SrCuSi2 in Cmcm; DFT-PBEsol; volume: 18.6 Å³/atom
Sc2MgO in No. 166; SevenNet-l3i5 (machine-learned potential); formation energy: -1.36 eV/atom
MgCaSrBa in No. 25, 3/3 superlattice; MACE-MPA-0 (machine-learned potential); volume: 44.6 Å³/atom
TiZrNb2Si4 in No. 6; TPSS (remark: doubtful: it includes the strain energy of another functional's geometry); formation energy: -0.76 eV/atom